DFT results

* Sc2GaF9 (P-3m1): evGW0@r2SCAN calculated electronic band gap 11.62 eV
* Ga3TeSeS, Al-on-Ga substitution (AlGa) (next to 1 Ga and 3 Se) in a sheet, 1 in every 18 substituted: GGA-PBEsol (remark: doubtful) electron affinity χ 3.77 eV
* YSiO(11-20) surface (R-3m), slab thickness = 7.5 Å: HISS calculated electronic band gap 0.30 eV
* K2PuCl6 (C2/m): r²SCAN highest spin moment of any atom 4.332 μB
* NiTl2OsO6 (Fm-3m), Cr substituting for Ni, 1 in 4: GGA-PBEsol (remark: not the ground state; doubtful: the moment doesn't fit the electron count, so bands are partly filled on this k-mesh) net spin magnetic moment per cell 7.778 μB, highest spin moment of any atom 2.115 μB
* La2SbO2 (I4/mmm), (101) surface, 11.5 Å film: r²SCAN (remark: doubtful: the cells may differ in a second way, such as a distortion that only some of them made, so their differences needn't come from the stated change) electron work function 1.95 eV
* SrCu4Sn2(101) surface (I4/mcm), slab thickness = 5.6 Å: rev-vdW-DF2 near-Fermi-level density of states (DOS, window half-width ≈ 0.2 eV) 0.553 states/eV per atom
* LaFI2 (P63/mmc), 2D slab, thickness 1 layer: rVV10 electron affinity χ 3.90 eV
* cubic TiAl3, Ga-on-Al substitution (GaAl), 1 in every 48 substituted: r2SCAN+SOC near-Fermi-level density of states (DOS, window half-width ≈ 0.4 eV) 0.501 states/eV per atom
* MgRhCoSi(110) surface (F-43m), slab thickness = 6.2 Å: LDA near-Fermi-level density of states (DOS, window half-width ≈ 0.2 eV) 0.704 states/eV per atom
* Mo3ReS7Te (Pm), neutral Mo-site vacancy (VMo) (next to 4 S and 2 Te), simulation box of 24 atoms: r2SCAN+D3(BJ) near-Fermi-level density of states (DOS, window half-width ≈ 0.4 eV) 0.498 states/eV per atom, spin polarization near the Fermi level 4.55 %, net spin magnetic moment per cell 0.738 μB, highest spin moment of any atom 0.380 μB
* Ca2N2S(010) surface (C2/c), slab thickness = 3.9 Å: LDA ionization potential (IP) 3.10 eV
* CeMo2CSi2 (P4/mmm), neutral Si-site vacancy (VSi), vs. pure elements, 24 atoms/cell: GAM E_f 3.13 eV
* Sc13Ag13SO25 (R3): RS-DDH calculated maximum gap around the Fermi energy 3.772 eV, calculated energy gap between occupied and unoccupied states 3.772 eV
* Si7C5 (Pm): TM near-Fermi-level density of states (DOS, window half-width ≈ 0.4 eV) 0.162 states/eV per atom
* RbTlS2O8 (R32), V substituting for S, 1 in 8: r²SCAN net spin magnetic moment per cell 1 μB, highest spin moment of any atom 0.246 μB
* CrPd5Au6(001) surface (Immm), slab thickness = 6.0 Å: PBEsol+DMFT (remark: not the ground state) largest screened d-shell local moment in the paramagnetic phase 4.475 μB, maximum equal-time d-shell moment 4.539 μB
* ordered Sn0.5Ge2.5C (P1), neutral Sn-site vacancy (VSn), simulation box of 32 atoms: LDA near-Fermi-level density of states (DOS, window half-width ≈ 0.4 eV) 0.188 states/eV per atom
* Ta3W2Mo (Cmmm): HSE formation energy from the elements -0.13 eV per atom
* NbPtCu4 (F-43m): SevenNet-0 (machine-learned potential) cell volume per atom 13.2 A^3/atom
* Ca2Cu3Ga (P63/mmc), neutral Ca vacancy, 36-atom cell: r²SCAN near-Fermi-level density of states (DOS, window half-width ≈ 0.4 eV) 0.440 states/eV per atom
* Y5Ag2In (I4/mcm), Hg-on-In substitution (HgIn), 1 in every 4 substituted: HSE03 near-Fermi-level density of states (DOS, window half-width ≈ 0.4 eV) 1.027 states/eV per atom
* La6Ag5Al, (010) slab, approximately 8 Å thick, {110} in cubic notation, with magnesium replacing the outermost silver: GGA-PBEsol electron work function 3.45 eV
* W2MoSi5C8 (R3m), Ge-on-C substitution (GeC) (site 1 of 8), with 12.5% germanium: GGA-PBEsol near-Fermi-level density of states (DOS, window half-width ≈ 0.4 eV) 0.393 states/eV per atom